formula  symmetry  case  theory  remark  result
ordered GaSe₀.₇₅S₀.₂₅  Cm, No. 8  Cm-type order, 44% pairs of dissimilar atoms  PBEsol+D3(BJ)  doubtful: it includes the strain energy of another functional's geometry  energy relative to the Cm order with 39% unlike pairs -2.383 meV/atom
MnIrPt₆  I4/mmm, No. 139  -  MS0  -  density of states within about 0.4 eV of the Fermi level 1.011 states/eV per atom; largest spin moment on one atom 4.164 μB
ErZrCo₂  P4/mmm, No. 123  -  MACE-MPA-0 (machine-learned potential)  -  formation energy -0.27 eV per atom
TiRh4Zn2Ge  I4mm  -  SevenNet-l3i5 (machine-learned potential)  -  formation energy -0.65 eV per atom
CoIn₈  P6̄2m, No. 189  -0.75% equibiaxial strain in (0001)  r²SCAN  -  lattice constant a 7.733 Å; lattice constant c 4.043 Å; density 7.753 g/cm³; mean distance to the nearest neighbour 2.794 Å; shortest distance from In to its first shell of neighbours 2.723 Å; longest distance from In to its first shell of neighbours 3.217 Å
BaSrPdAg3Ga4  I212121  +4.5% uniaxial strain along [001]  r²SCAN  -  lattice constant a 6.255 Å; lattice constant b 6.365 Å; lattice constant c 22.44 Å; density 6.943 g/cm³; mean distance to the nearest neighbour 2.783 Å; shortest distance from Pd to its first shell of neighbours 2.580 Å
MoF₆  P3̄1m, No. 162  -  DSH  -  calculated smallest direct gap 9.484 eV
ScB12  Fm-3m  at 1.5 GPa  r²SCAN  -  density of states within about 0.4 eV of the Fermi level 0.076 states/eV per atom
CsKMg₂BiSb  Aem2, No. 39  lattice fixed to that of RbKMg₂BiSb  M05-2X  -  calculated band gap 3.23 eV
MnCu4Hg5  P4/mmm  -  OFR2  -  magnetic moment 0.41 μB per atom
Bi₃SbSe₂Te₄  Pm, No. 6  +2% equibiaxial strain in (010)  HSE06+D3  -  longest distance from Se to its first shell of neighbours 3.164 Å
Cd3BiCl3  Pm  -  DD-PBE0  doubtful: the cells may differ in a second way, such as a distortion that only some of them made, so their differences needn't come from the stated change  calculated band gap 1.48 eV